With LAK on r2SCAN geometries, we obtain for an In atom (bonded to 6 O; to 5 O without the defect; 2.57 Å from the defect) at an O vacancy holding two H (charge +2; as one H on metal and a hydroxyl; the missing O was bonded to 2 Ga and 1 Zn; nearest metals Ga at 1.9 Å, Ga at 1.9 Å, Zn at 2.6 Å, In at 3.6 Å and Ga at 3.8 Å) in amorphous InGaZnO₄ with a low mass density of 5.24 g cm⁻³ (remark: such values missed their lab check, which had only other elements; a learned potential made the glass; the sign means little, as η is near 1) a ¹¹⁵In NMR quadrupolar coupling parameter C_Q of 298 MHz.

Calculations on an In atom (bonded to 6 O at 2.09 to 2.41 Å) in non-crystalline In–Ga–Zn oxide with [In]:[Ga]:[Zn] = 2:1:1 (defect-free quenched configuration #3) with LAK on r2SCAN geometries (remark: such values missed their lab check, which had only other elements; a learned potential made the glass; the sign means little, as η is near 1) yield a ¹¹⁵In NMR quadrupolar coupling parameter C_Q of -185 MHz.